{"formula": "an isolated pair of neutral Cu and Ga atoms", "case": "lowest electronic state found, spin-unrestricted", "xc": "scalar-relativistic Hartree-Fock", "remark": "unlike r2SCAN's", "difference between the numbers of majority- and minority-spin electrons at 0.9 Å": 4, "difference between the numbers of majority- and minority-spin electrons at 1 Å": 4, "difference between the numbers of majority- and minority-spin electrons at 1.4 Å": 2, "difference between the numbers of majority- and minority-spin electrons at 1.5 Å": 2, "difference between the numbers of majority- and minority-spin electrons at 1.6 Å": 2, "difference between the numbers of majority- and minority-spin electrons at 1.8 Å": 2}
{"formula": "an isolated pair of neutral B and Zr atoms", "case": "lowest electronic state found, spin-unrestricted", "xc": "scalar-relativistic CCSD(T)", "remark": "unlike r2SCAN's", "difference between the numbers of majority- and minority-spin electrons at 0.35 Å": 1, "difference between the numbers of majority- and minority-spin electrons at 1.8 Å": 1}
{"formula": "an isolated pair of neutral Ar and Te atoms", "case": "lowest electronic state found, spin-unrestricted", "xc": "scalar-relativistic r²SCAN", "difference between the numbers of majority- and minority-spin electrons at 3.25 Å": 2, "difference between the numbers of majority- and minority-spin electrons at 3.5 Å": 2}
{"formula": "niobium–silver neutral-atom pair in isolation", "case": "lowest electronic state found, spin-unrestricted", "xc": "scalar-relativistic r²SCAN", "remark": "spin-contaminated, so the true ground state's may differ", "difference between the numbers of majority- and minority-spin electrons at 0.45 Å": 2}
{"formula": "cobalt–rhenium neutral-atom pair in isolation", "case": "lowest electronic state found, spin-unrestricted", "xc": "scalar-relativistic LDA", "remark": "unlike r2SCAN's", "difference between the numbers of majority- and minority-spin electrons at 0.6 Å": 2, "difference between the numbers of majority- and minority-spin electrons at 1.1 Å": 2, "difference between the numbers of majority- and minority-spin electrons at 1.5 Å": 2, "difference between the numbers of majority- and minority-spin electrons at 2 Å": 4}
{"formula": "an isolated pair of neutral Sc and Nb atoms", "case": "lowest electronic state found, spin-unrestricted", "xc": "scalar-relativistic PBE0", "remark": "unlike r2SCAN's", "difference between the numbers of majority- and minority-spin electrons at 1.2 Å": 2, "difference between the numbers of majority- and minority-spin electrons at 1.3 Å": 2, "difference between the numbers of majority- and minority-spin electrons at 1.4 Å": 2, "difference between the numbers of majority- and minority-spin electrons at 1.5 Å": 2, "difference between the numbers of majority- and minority-spin electrons at 1.6 Å": 2, "difference between the numbers of majority- and minority-spin electrons at 1.8 Å": 2}
{"formula": "an isolated pair of neutral Cd and La atoms", "case": "lowest electronic state found, spin-unrestricted", "xc": "scalar-relativistic LDA", "remark": "unlike r2SCAN's", "difference between the numbers of majority- and minority-spin electrons at 0.35 Å": 1, "difference between the numbers of majority- and minority-spin electrons at 0.6 Å": 3, "difference between the numbers of majority- and minority-spin electrons at 1 Å": 3, "difference between the numbers of majority- and minority-spin electrons at 1.5 Å": 1, "difference between the numbers of majority- and minority-spin electrons at 1.6 Å": 1}
{"formula": "germanium–iodine neutral-atom pair in isolation", "case": "lowest electronic state found, spin-unrestricted", "xc": "scalar-relativistic r²SCAN", "difference between the numbers of majority- and minority-spin electrons at 0.7 Å": 3, "difference between the numbers of majority- and minority-spin electrons at 0.8 Å": 1, "difference between the numbers of majority- and minority-spin electrons at 0.9 Å": 1, "difference between the numbers of majority- and minority-spin electrons at 1 Å": 1, "difference between the numbers of majority- and minority-spin electrons at 1.1 Å": 1, "difference between the numbers of majority- and minority-spin electrons at 1.2 Å": 1}
{"formula": "nitrogen–scandium neutral-atom pair in isolation", "case": "lowest electronic state found, spin-unrestricted", "xc": "scalar-relativistic ωB97M-V", "remark": "unlike r2SCAN's", "difference between the numbers of majority- and minority-spin electrons at 0.125 Å": 2, "difference between the numbers of majority- and minority-spin electrons at 0.15 Å": 2, "difference between the numbers of majority- and minority-spin electrons at 0.2 Å": 2, "difference between the numbers of majority- and minority-spin electrons at 0.25 Å": 2, "difference between the numbers of majority- and minority-spin electrons at 0.3 Å": 2, "difference between the numbers of majority- and minority-spin electrons at 0.35 Å": 2}
{"formula": "sulfur–tantalum neutral-atom pair in isolation", "case": "lowest electronic state found, spin-unrestricted", "xc": "scalar-relativistic r²SCAN", "difference between the numbers of majority- and minority-spin electrons at 0.25 Å": 1, "difference between the numbers of majority- and minority-spin electrons at 0.3 Å": 1, "difference between the numbers of majority- and minority-spin electrons at 0.35 Å": 1, "difference between the numbers of majority- and minority-spin electrons at 0.4 Å": 1, "difference between the numbers of majority- and minority-spin electrons at 0.45 Å": 1, "difference between the numbers of majority- and minority-spin electrons at 0.5 Å": 1}
{"formula": "magnesium–lanthanum neutral-atom pair in isolation", "case": "lowest electronic state found, spin-unrestricted", "xc": "scalar-relativistic PBE0", "remark": "unlike r2SCAN's", "difference between the numbers of majority- and minority-spin electrons at 0.7 Å": 3, "difference between the numbers of majority- and minority-spin electrons at 1.2 Å": 3, "difference between the numbers of majority- and minority-spin electrons at 1.6 Å": 1}
{"formula": "argon–gold neutral-atom pair in isolation", "case": "lowest electronic state found, spin-unrestricted", "xc": "scalar-relativistic r²SCAN", "difference between the numbers of majority- and minority-spin electrons at 0.7 Å": 1, "difference between the numbers of majority- and minority-spin electrons at 0.8 Å": 1, "difference between the numbers of majority- and minority-spin electrons at 0.9 Å": 1, "difference between the numbers of majority- and minority-spin electrons at 1 Å": 1, "difference between the numbers of majority- and minority-spin electrons at 1.1 Å": 1, "difference between the numbers of majority- and minority-spin electrons at 1.2 Å": 1}
{"formula": "beryllium–sodium neutral-atom pair in isolation", "case": "lowest electronic state found, spin-unrestricted", "xc": "scalar-relativistic r²SCAN", "difference between the numbers of majority- and minority-spin electrons at 1.2 Å": 1, "difference between the numbers of majority- and minority-spin electrons at 1.3 Å": 1, "difference between the numbers of majority- and minority-spin electrons at 1.4 Å": 1, "difference between the numbers of majority- and minority-spin electrons at 1.5 Å": 1, "difference between the numbers of majority- and minority-spin electrons at 1.6 Å": 1, "difference between the numbers of majority- and minority-spin electrons at 1.8 Å": 1}
{"formula": "yttrium–silver neutral-atom pair in isolation", "case": "lowest electronic state found, spin-unrestricted", "xc": "scalar-relativistic r²SCAN", "remark": "spin-contaminated, so the true ground state's may differ", "difference between the numbers of majority- and minority-spin electrons at 0.4 Å": 0.00, "difference between the numbers of majority- and minority-spin electrons at 0.5 Å": 0.00, "difference between the numbers of majority- and minority-spin electrons at 2 Å": 0.00, "difference between the numbers of majority- and minority-spin electrons at 2.2 Å": 0.00, "difference between the numbers of majority- and minority-spin electrons at 2.4 Å": 0.00}
{"formula": "silicon–tantalum neutral-atom pair in isolation", "case": "lowest electronic state found, spin-unrestricted", "xc": "scalar-relativistic r²SCAN", "remark": "spin-contaminated, so the true ground state's may differ", "difference between the numbers of majority- and minority-spin electrons at 2 Å": 1}
{"formula": "silicon–osmium neutral-atom pair in isolation", "case": "lowest electronic state found, spin-unrestricted", "xc": "scalar-relativistic PBE0", "remark": "unlike r2SCAN's", "difference between the numbers of majority- and minority-spin electrons at 0.6 Å": 0.00}
{"formula": "an isolated pair of neutral Be and N atoms", "case": "lowest electronic state found, spin-unrestricted", "xc": "scalar-relativistic Hartree-Fock", "remark": "unlike r2SCAN's", "difference between the numbers of majority- and minority-spin electrons at 1.2 Å": 3, "difference between the numbers of majority- and minority-spin electrons at 1.3 Å": 3}
{"formula": "gallium–indium neutral-atom pair in isolation", "case": "lowest electronic state found, spin-unrestricted", "xc": "scalar-relativistic r²SCAN", "difference between the numbers of majority- and minority-spin electrons at 0.3 Å": 2, "difference between the numbers of majority- and minority-spin electrons at 0.4 Å": 0.00, "difference between the numbers of majority- and minority-spin electrons at 0.45 Å": 0.00, "difference between the numbers of majority- and minority-spin electrons at 0.5 Å": 0.00, "difference between the numbers of majority- and minority-spin electrons at 0.6 Å": 0.00, "difference between the numbers of majority- and minority-spin electrons at 0.7 Å": 0.00}
{"formula": "cobalt–iodine neutral-atom pair in isolation", "case": "lowest electronic state found, spin-unrestricted", "xc": "scalar-relativistic Hartree-Fock", "remark": "unlike r2SCAN's", "difference between the numbers of majority- and minority-spin electrons at 0.35 Å": 2, "difference between the numbers of majority- and minority-spin electrons at 0.4 Å": 0.00, "difference between the numbers of majority- and minority-spin electrons at 1.2 Å": 0.00, "difference between the numbers of majority- and minority-spin electrons at 1.8 Å": 4, "difference between the numbers of majority- and minority-spin electrons at 2 Å": 4, "difference between the numbers of majority- and minority-spin electrons at 2.2 Å": 4}
{"formula": "barium–rhenium neutral-atom pair in isolation", "case": "lowest electronic state found, spin-unrestricted", "xc": "scalar-relativistic r²SCAN", "difference between the numbers of majority- and minority-spin electrons at 0.4 Å": 1, "difference between the numbers of majority- and minority-spin electrons at 0.45 Å": 1, "difference between the numbers of majority- and minority-spin electrons at 0.5 Å": 1, "difference between the numbers of majority- and minority-spin electrons at 0.6 Å": 1, "difference between the numbers of majority- and minority-spin electrons at 0.8 Å": 1, "difference between the numbers of majority- and minority-spin electrons at 0.9 Å": 1}
{"formula": "vanadium–iodine neutral-atom pair in isolation", "case": "lowest electronic state found, spin-unrestricted", "xc": "scalar-relativistic PBE0", "remark": "unlike r2SCAN's", "difference between the numbers of majority- and minority-spin electrons at 0.3 Å": 2, "difference between the numbers of majority- and minority-spin electrons at 0.35 Å": 2}
{"formula": "aluminum–iridium neutral-atom pair in isolation", "case": "lowest electronic state found, spin-unrestricted", "xc": "scalar-relativistic MP2", "remark": "unlike r2SCAN's", "difference between the numbers of majority- and minority-spin electrons at 0.6 Å": 0.00, "difference between the numbers of majority- and minority-spin electrons at 1.6 Å": 0.00}
{"formula": "germanium–zirconium neutral-atom pair in isolation", "case": "lowest electronic state found, spin-unrestricted", "xc": "scalar-relativistic LDA", "remark": "unlike r2SCAN's", "difference between the numbers of majority- and minority-spin electrons at 1.5 Å": 0.00, "difference between the numbers of majority- and minority-spin electrons at 1.6 Å": 0.00}
{"formula": "selenium–rhenium neutral-atom pair in isolation", "case": "lowest electronic state found, spin-unrestricted", "xc": "scalar-relativistic CCSD(T)", "remark": "unlike r2SCAN's", "difference between the numbers of majority- and minority-spin electrons at 1.8 Å": 1, "difference between the numbers of majority- and minority-spin electrons at 2 Å": 3}
{"formula": "germanium–ruthenium neutral-atom pair in isolation", "case": "lowest electronic state found, spin-unrestricted", "xc": "scalar-relativistic MP2", "remark": "unlike r2SCAN's", "difference between the numbers of majority- and minority-spin electrons at 1.5 Å": 0.00, "difference between the numbers of majority- and minority-spin electrons at 1.6 Å": 0.00, "difference between the numbers of majority- and minority-spin electrons at 1.8 Å": 0.00}
{"formula": "boron–iodine neutral-atom pair in isolation", "case": "lowest electronic state found, spin-unrestricted", "xc": "scalar-relativistic r²SCAN", "difference between the numbers of majority- and minority-spin electrons at 1.1 Å": 0.00, "difference between the numbers of majority- and minority-spin electrons at 1.2 Å": 0.00, "difference between the numbers of majority- and minority-spin electrons at 1.3 Å": 0.00, "difference between the numbers of majority- and minority-spin electrons at 1.4 Å": 0.00, "difference between the numbers of majority- and minority-spin electrons at 1.5 Å": 0.00, "difference between the numbers of majority- and minority-spin electrons at 1.6 Å": 0.00}
{"formula": "argon–osmium neutral-atom pair in isolation", "case": "lowest electronic state found, spin-unrestricted", "xc": "scalar-relativistic Hartree-Fock", "remark": "unlike r2SCAN's", "difference between the numbers of majority- and minority-spin electrons at 1.6 Å": 4, "difference between the numbers of majority- and minority-spin electrons at 1.8 Å": 4}
{"formula": "an isolated pair of neutral I and Pt atoms", "case": "lowest electronic state found, spin-unrestricted", "xc": "scalar-relativistic r²SCAN", "difference between the numbers of majority- and minority-spin electrons at 0.4 Å": 1, "difference between the numbers of majority- and minority-spin electrons at 0.45 Å": 1, "difference between the numbers of majority- and minority-spin electrons at 0.5 Å": 1, "difference between the numbers of majority- and minority-spin electrons at 0.6 Å": 3, "difference between the numbers of majority- and minority-spin electrons at 0.7 Å": 1, "difference between the numbers of majority- and minority-spin electrons at 0.8 Å": 1}
{"formula": "beryllium–lead neutral-atom pair in isolation", "case": "lowest electronic state found, spin-unrestricted", "xc": "scalar-relativistic PBE0", "remark": "unlike r2SCAN's", "difference between the numbers of majority- and minority-spin electrons at 0.6 Å": 0.00}
{"formula": "helium–barium neutral-atom pair in isolation", "case": "lowest electronic state found, spin-unrestricted", "xc": "scalar-relativistic PBE0", "remark": "unlike r2SCAN's", "difference between the numbers of majority- and minority-spin electrons at 1 Å": 0.00, "difference between the numbers of majority- and minority-spin electrons at 1.1 Å": 0.00}
{"formula": "chlorine–scandium neutral-atom pair in isolation", "case": "lowest electronic state found, spin-unrestricted", "xc": "scalar-relativistic r²SCAN", "difference between the numbers of majority- and minority-spin electrons at 1.4 Å": 0.00, "difference between the numbers of majority- and minority-spin electrons at 1.5 Å": 0.00, "difference between the numbers of majority- and minority-spin electrons at 1.6 Å": 0.00, "difference between the numbers of majority- and minority-spin electrons at 1.8 Å": 0.00, "difference between the numbers of majority- and minority-spin electrons at 2 Å": 2}
{"formula": "sulfur–iridium neutral-atom pair in isolation", "case": "lowest electronic state found, spin-unrestricted", "xc": "scalar-relativistic Hartree-Fock", "remark": "unlike r2SCAN's", "difference between the numbers of majority- and minority-spin electrons at 1.2 Å": 3, "difference between the numbers of majority- and minority-spin electrons at 1.6 Å": 3}